1. substitutional N on the O site in amorphous Ga-Zn-O (Ga:Zn = 5:1), at an O site with original bond lengths of 1.80 and 1.83 Å (Ga–O) and 2.03 Å (Zn–O), E_F at the CBM, relative to ½N2 and ½O2: HSE06 (remark: a learned potential made the glass; not checked against measurements, and a related check on crystals missed; one site in one model) formation energy (charge +1) 6.32 eV, formation energy (charge -1) 3.41 eV
2. TiO2:Al (rutile, 2 Al_Ti + 1 V_O in 8 f.u.), (001) film, biaxial strain ε = +1%, minimum-energy configuration among those sampled, Cm space group, ideal rutile coordinates with a ≤ b: LDA (remark: the same calculation in PBEsol on the r2SCAN+rVV10 structure missed its lab check) optical permittivity along a 5.55, optical permittivity along b 5.55, optical permittivity along c 6.53
3. α-cristobalite SiO2(101) slab bearing 4.9 single silanols (≡Si-OH) per square nanometer of surface, band of the Si-O stretch of O bonded to Mo and Si (one mode per cell) at the reacting site after the step O-H* + Mo(NtBu)2(NMe2)2 → O-Mo(NtBu)2(NMe2)* + HNMe2, A_cell = 1.6 nm²: r²SCAN+rVV10 (remark: such values missed their lab check in r2SCAN+rVV10; the product may have lower forms) harmonic wavenumber 1060 cm-1, harmonic wavenumber with D in place of H 1054 cm-1
4. hydrogenated amorphous silicon carbide (SiC:H) with 42% H (modelled as Si40C44H60), one N2 molecule: r²SCAN on r²SCAN+rVV10 geometries (remark: not checked against measurements; the glass is a bond-switching model; in some cells the top is approximate, as no saddle converged) barrier to permeation (highest point of the easiest path through the glass, relative to the free gas, median over 5 cells) 2.23 eV, barrier to diffusion (highest point of the easiest path through the glass, relative to the lowest site, median over 5 cells) 1.86 eV
5. vacant O site in low-density amorphous InGaZnO4 (mass density 5.53 g/cm³), structure 5, 168 atoms per cell: HSE06 + transition-state theory with r²SCAN prefactors (remark: a learned potential made the glass; not checked against measurements; corrected for the glass's own relaxation) log10 of the defect's diffusivity in cm²/s (charge +2, at 100 °C) -20.9, log10 of the defect's diffusivity in cm²/s (charge +2, at 200 °C) -16.9, log10 of the defect's diffusivity in cm²/s (charge +2, at 300 °C) -14.2, log10 of the defect's diffusivity in cm²/s (charge +2, at 400 °C) -12.4
6. amorphous In-Ga-Zn oxide (In:Ga:Zn = 1:3:6), Zn atom (bonded to 4 O; to 5 O without the defect; 2.01 Å from the defect) at an O vacancy (charge 0; the missing O was bonded to 1 Ga and 3 Zn; nearest metals Zn at 1.5 Å, Ga at 1.5 Å, Zn at 2.0 Å, Zn at 2.3 Å and Zn at 3.4 Å): HSE06 on r²SCAN geometries (remark: such values missed their lab check; a learned potential made the glass) quadrupole coupling C_Q of ⁶⁷Zn 31.8 MHz
7. bare W(110) surface versus an amorphous Si3N4 surface with 4.3 NH2 per nm² and 4.3 NH per nm², initial uptake of bis(ethylbenzene)molybdenum after the inhibitor aniline (100 Pa; a layer with a one-molecule gap in each cell wherever it stays), under 10 Pa of precursor: transition-state theory on optB88-vdW//r²SCAN+rVV10 (no better than guessing on published processes) (remark: r2SCAN+rVV10 missed its lab check on sticking probabilities; first steps on ideal surfaces, not a film's selectivity; one patch of a glass that a learned potential made; the slab has a lower form; this approach missed its lab check on selectivity; uptake on Si3N4 is rough; uptake on W(110) may be too high) log10 of the uptake rate on W(110) over that on Si3N4 (150 °C) 14.7, log10 of the uptake rate on W(110) over that on Si3N4 (250 °C) 13.2, log10 of the uptake rate on W(110) over that on Si3N4 (350 °C) 12.2
8. GaP [F-43m], slip by 1/6[11-2] on (111), in the glide set: PBEsol on r²SCAN geometries (remark: not checked against measurements) unstable stacking fault energy (relaxed only along the normal) 1412 mJ/m², fault energy after the whole slip (relaxed only along the normal) 37.8 mJ/m²
9. amorphous Al2O3 surface with an OH density of 7.2 nm⁻², reaction [C2H3O2]* + Ru(tmm)(CO)3 → [C2H3O2]Ru(tmm)(CO)2* + CO (Ru(tmm)(CO)3 = tricarbonyl(trimethylenemethane)ruthenium) at a full inhibitor layer of acetic acid (bound by AcOH + OH* → C2H3O2* + H2O; 5.4 per nm²), in-plane cell area 1.11 nm², pressure of the gas 10 Pa: transition-state theory on rev-vdW-DF2//r²SCAN+rVV10 (remark: not checked against measurements; an unconfirmed saddle; one patch of a glass that a learned potential made; the reference layer relaxed to a lower form; the slab has a lower form; with estimated vibrations) log10 of the net rate per site in s⁻¹, ignoring competing reactions (150 °C) -17.6, log10 of the net rate per site in s⁻¹, ignoring competing reactions (250 °C) -14.6, log10 of the net rate per site in s⁻¹, ignoring competing reactions (350 °C) -12.5
10. Si(110)/SiO2 system, Si dangling bond (backed by three Si, a centre of the Pb family) near the interface, 1.0 Å from interface 1 on the Si side: HSE06 (remark: one site in one model; this method failed its lab check) vertical level above valence band of Si (charge 0 to -1) 1.30 eV, relaxation energy after the vertical transition (charge 0 to -1) 0.37 eV, vertical level above valence band of Si (charge -1 to 0) 0.48 eV, relaxation energy after the vertical transition (charge -1 to 0) 0.44 eV, mass-weighted displacement ΔQ between the charge states (0/-1) 2.9 amu^½ Å
11. ceria (CeO2) [No. 225], substitutional molybdenum on the cerium site (MoCe): r2SCAN distance from the Mo atom to its nearest neighbour, O (charge +2) 1.80 Å, displacement of the Mo atom from the lattice site (charge +2) 0.01 Å, distance from the Mo atom to its nearest neighbour, O (charge 0) 1.95 Å, displacement of the Mo atom from the lattice site (charge 0) 0.47 Å
12. gas-phase reaction AlH2(SiH3) → AlH(SiH3) + H: ωB97M(2)//PBE0-D3(BJ) (remark: not checked against measurements) bond dissociation enthalpy at 298 K 347.4 kJ/mol
13. rutile TiO2, lithium at an interstitial site (Li(i)): r²SCAN with HSE06 band edges (remark: a lower state may be missing; a further charge may be stable) highest stable charge 1 e, lowest stable charge 0.00 e
14. a-In–Ga–Zn–O with cation ratio In:Ga:Zn = 10:1:1, O atom (bonded to 3 In and 1 Zn; 2.90 Å from the defect) at interstitial H (charge +1; as a hydroxyl; nearest metals Zn at 2.2 Å, In at 2.6 Å, In at 2.7 Å, In at 2.8 Å and In at 2.9 Å): HSE06 on r²SCAN geometries (remark: such values missed their lab check; a learned potential made the glass; the sign means little, as η is near 1) quadrupole coupling C_Q of ¹⁷O -0.95 MHz
15. appearance of Cl⁺ from gaseous SiClBr3 under electron impact (co-products: SiBr3 + 2 e⁻): r²SCAN-D4//ωB97X-D3(BJ) (remark: not checked against measurements) thermochemical threshold energy at 0 K 17.38 eV
16. Co(0001) (clean surface), O atom (in CO; bonded to C) of reacted Mo(CO)6 (split into C5MoO5 (on Co) and CO (on Co)), areal coverage of 1.19 per square nanometer: RPBE ΔSCF on r²SCAN+rVV10 geometries (remark: not checked against measurements; other products may be lower) core-level O 1s binding-energy shift (relative to O bonded to C in gaseous hexacarbonylmolybdenum, after adding the adsorbate-free surface's work function) -4.10 eV
17. reaction Ti(N(CH3)2)2Cl2* + SiH3* → Ti(N(CH3)2)2Cl* + SiH3Cl* on Si-terminated C54-TiSi2(111): rev-vdW-DF2 (remark: this method puts whole depositions too far uphill; a pose with a barely broken bond is lower) reaction energy (each species adsorbed separately) 0.85 eV
18. gaseous RuOBr2, name: dibromooxoruthenium: ωB97X-D3(BJ) (remark: a ground state's spin is unsure) zero-point energy 0.130 eV
19. the reaction MoNBr* → MoBr* + N* on Mo/N-terminated β-Mo2N(001): optB88-vdW//rev-vdW-DF2 (remark: this method puts whole depositions too far uphill) reaction energy (each species adsorbed separately) 0.48 eV
20. perovskite SrTiO3 with 1 Y for Ti and 1 Nb for Ti in 4 formula units, lowest arrangement found, stress-free, space group P1, pseudocubic axes a ≤ b ≤ c, single domain at 0 K and fixed strain: LDA (remark: the same calculation in r2SCAN+rVV10 missed its lab check; the field probably drives it into or near another form; the cell is polar, so this may be a frozen ferroelectric's response; omits the quantum motion that keeps real SrTiO3 non-polar) permittivity between fields of ±1 MV/cm (along c) 163, polarization induced by 1 MV/cm (along c, in the stiffer sense) 4.62 μC/cm², energy density stored at 1 MV/cm (along c, in the stiffer sense) 2.25 J/cm³, polarization induced by 1 MV/cm (along c, in the softer sense) 24.08 μC/cm², energy density stored at 1 MV/cm (along c, in the softer sense) 14.70 J/cm³
21. O in place of one Al atom in the top plane of the Al-terminated γ-TiAl(110) surface, indices of the four-atom cell, O relaxes off the site: rev-vdW-DF2 (remark: this method missed its lab check on pure metals) substitution energy (O taken from gaseous H2O minus H2, Al returned to solid Al) -0.48 eV, segregation energy (from the like site 5.5 Å deep, negative if this site is favored) -0.75 eV
22. substitutional N at the O site in a-InGaZnO with In:Ga:Zn = 3:1:1, O site whose first shell was In at 2.10, 2.18, 2.23 and 2.40 Å, electron chemical potential at the CBM, atomic chemical potentials set by ½N2 and ½O2: HSE06 (remark: a learned potential made the glass; not checked against measurements, and a related check on crystals missed; a single hole may be bound too weakly; one site in one model) formation energy (charge 0) 4.85 eV
23. V_O near the interfaces of a HfO2/SiO2 bilayer on Si(001), interface no. 4, lower (001) face of Si/amorphous SiO2, 1.3 Å from the interface into the SiO2, site coordinated by 2 Si: HSE06 (remark: one site in one model; a metastable level; this method missed its lab check) transition level above valence band of Si (+2/+1) 0.20 eV, transition level below conduction band of Si (+2/+1) 0.93 eV, transition level above valence band of amorphous HfO2 (+2/+1) 3.41 eV, transition level below conduction band of amorphous HfO2 (+2/+1) 2.14 eV, transition level above valence band of amorphous SiO2 (+2/+1) 3.99 eV, transition level below conduction band of amorphous SiO2 (+2/+1) 3.48 eV
24. SiH4 adsorbed on hydroxylated monoclinic HfO2(001), with 7.6 bridging OH per nm², coverage 0.95 per nm², intact: HSE06-D3//r²SCAN+rVV10 (remark: not checked against measurements) adsorption energy (negative if bound) -0.40 eV